Computed values

When BaS<sub>4</sub>O<sub>13</sub> (space group C2/c) is calculated with r2SCAN, the clamped-ion dielectric permittivity ε(∞) is 2.43, the lattice contribution to the static dielectric constant is 3.95, the refractive index n is 1.56, the Δn is 0.045, the sub-bandgap reflectance is 0.048 and the electronic polarizability volume is 20.3 Å³ per formula unit.

Experiment gives PbZrO3 (Pbam) an electronic permittivity of 4.8 and a refractive index of 2.18 (at 589 nm, middle principal value). When PbZrO<sub>3</sub> (space group Amm2) is calculated with HSE06, the clamped-ion dielectric permittivity ε(∞) is 5.16, the refractive index n is 2.27, the Δn is 0.074, the sub-bandgap reflectance is 0.151 and the electronic polarizability volume is 10.2 Å³ per formula unit.

In experiments on PbAl2O4 (phase not stated), the refractive index is 1.85 (at 589 nm, along c). We ran r2SCAN on PbAl<sub>2</sub>O<sub>4</sub> (space group Ama2) and found that its clamped-ion dielectric permittivity ε(∞) is 3.46, its lattice contribution to the static dielectric constant is 12.2, its refractive index n is 1.86, its Δn is 0.035, its sub-bandgap reflectance is 0.090 and its electronic polarizability volume is 10.7 Å³ per formula unit.

When Sr<sub>3</sub>CaSn<sub>4</sub>O<sub>12</sub> (space group Pm) is calculated with HSE06, the clamped-ion dielectric permittivity ε(∞) is 3.80, the refractive index n is 1.95, the Δn is 0.006, the sub-bandgap reflectance is 0.104 and the electronic polarizability volume is 30.1 Å³ per formula unit.

When SrCaMnSe<sub>3</sub> (space group Cmcm) is calculated with HSE06, the clamped-ion dielectric permittivity ε(∞) is 5.26, the refractive index n is 2.29, the Δn is 0.076, the sub-bandgap reflectance is 0.154 and the electronic polarizability volume is 21.9 Å³ per formula unit.

We ran HSE06 on NaBaIrH<sub>6</sub> (space group F-43m) and found that its clamped-ion dielectric permittivity ε(∞) is 3.40, its refractive index n is 1.84, its Δn is 0.000, its sub-bandgap reflectance is 0.088 and its electronic polarizability volume is 12.5 Å³ per formula unit.

We ran HSE06 on AlSbSe<sub>3</sub> (space group Cmc2<sub>1</sub>) and found that its clamped-ion dielectric permittivity ε(∞) is 8.13, its refractive index n is 2.85, its Δn is 0.574, its sub-bandgap reflectance is 0.231 and its electronic polarizability volume is 23.2 Å³ per formula unit.

We ran HSE06 on IrNb<sub>3</sub>(PO<sub>4</sub>)<sub>6</sub> (space group R3) and found that its clamped-ion dielectric permittivity ε(∞) is 3.34, its refractive index n is 1.83, its Δn is 0.028, its sub-bandgap reflectance is 0.086 and its electronic polarizability volume is 49.8 Å³ per formula unit.

When Nd3GaO6 (space group Cmc21) is calculated with HSE06, the clamped-ion dielectric permittivity ε(∞) is 3.78, the refractive index n is 1.94, the Δn is 0.029, the sub-bandgap reflectance is 0.103 and the electronic polarizability volume is 17.2 Å³ per formula unit.

We ran r²SCAN and r²SCAN+rVV10 on LuSBr (space group Pmmn) and found that its clamped-ion dielectric permittivity ε(∞) is 4.44, its lattice contribution to the static dielectric constant is 5.14, its refractive index n is 2.11, its Δn is 0.265, its sub-bandgap reflectance is 0.127 and its electronic polarizability volume is 10.5 Å³ per formula unit.

When C<sub>2</sub>H<sub>3</sub>InO<sub>5</sub> (space group I-42d) is calculated with r²SCAN and r²SCAN+rVV10, the clamped-ion dielectric permittivity ε(∞) is 2.64, the lattice contribution to the static dielectric constant is 3.02, the refractive index n is 1.63, the Δn is 0.038, the sub-bandgap reflectance is 0.057 and the electronic polarizability volume is 9.82 Å³ per formula unit.

We ran r²SCAN and r²SCAN+rVV10 on C2H6N4NaO4P (space group C2/c) and found that its clamped-ion dielectric permittivity ε(∞) is 2.49, its refractive index n is 1.58, its Δn is 0.082, its sub-bandgap reflectance is 0.050, its electronic polarizability volume is 13.4 Å³ per formula unit and its max. polar LO freq. is 3562 1/cm.